Simulation summary

## C2H2 on the Al/Cu-terminated η2-CuAl(001) surface, with a the longest and b the shortest cell axis
rev-vdW-DF2 results
remark: this method missed its lab check on binding energies
harmonic free energy of adsorption at 10 Pa (200 °C): -0.84 eV
harmonic free energy of adsorption at 10 Pa (300 °C): -0.59 eV
harmonic free energy of adsorption at 10 Pa (400 °C): -0.34 eV

## HI adsorbed on Pt(111)
r²SCAN+rVV10//rev-vdW-DF2 results
remark: the same calculation in rev-vdW-DF2 missed its lab check on binding energies; some starts fell apart, so it may be short-lived
harmonic free energy of adsorption at 10 Pa (200 °C): 0.17 eV
harmonic free energy of adsorption at 10 Pa (300 °C): 0.37 eV
harmonic free energy of adsorption at 10 Pa (400 °C): 0.58 eV

## RuCl4 on Al/Ru-terminated RuAl(110)
RPBE//rev-vdW-DF2 results
remark: the same calculation in rev-vdW-DF2 missed its lab check on binding energies
harmonic free energy of adsorption at 10 Pa (200 °C): -2.58 eV
harmonic free energy of adsorption at 10 Pa (300 °C): -2.29 eV
harmonic free energy of adsorption at 10 Pa (400 °C): -2.00 eV

## AlI adsorbed on Al/Cu-terminated θ-CuAl2(101)
r²SCAN+rVV10//rev-vdW-DF2 results
remark: the same calculation in rev-vdW-DF2 missed its lab check on binding energies
harmonic free energy of adsorption at 10 Pa (200 °C): -1.28 eV
harmonic free energy of adsorption at 10 Pa (300 °C): -1.04 eV
harmonic free energy of adsorption at 10 Pa (400 °C): -0.79 eV

## adsorbed H2O on Rh(100)
rev-vdW-DF2 results
remark: this method missed its lab check on binding energies
harmonic free energy of adsorption at 10 Pa (200 °C): 0.51 eV
harmonic free energy of adsorption at 10 Pa (300 °C): 0.71 eV
harmonic free energy of adsorption at 10 Pa (400 °C): 0.91 eV

## tmeda adsorbed on Al-terminated NiAl(100), tmeda: tetramethylethylenediamine
rev-vdW-DF2 results
remark: this method missed its lab check on binding energies
harmonic free energy of adsorption at 10 Pa (200 °C): -0.19 eV
harmonic free energy of adsorption at 10 Pa (300 °C): 0.12 eV
harmonic free energy of adsorption at 10 Pa (400 °C): 0.42 eV